DFT results

| Compound | Space group | Case | Functional | Remark | Isotropic ²⁹Si hyperfine parameter A_iso [MHz] | ²⁹Si anisotropic hyperfine parameter b (with A∥ = a + 2b) [MHz] |
|---|---|---|---|---|---|---|
| 4H-SiC | P63mc | substitutional Ca impurity at the Si site, 4H polytype, charge 0, spin 1, on the quasi-cubic site of Si, about Cs symmetry, nucleus: Si with 4 C at 1.85 to 1.88 Å, 1.85 Å from the atom with the most spin, mean of 2 alike | PBEsol on HSE06 geometries | the isotropic part lacks core polarization | 8.39 | 0.04 |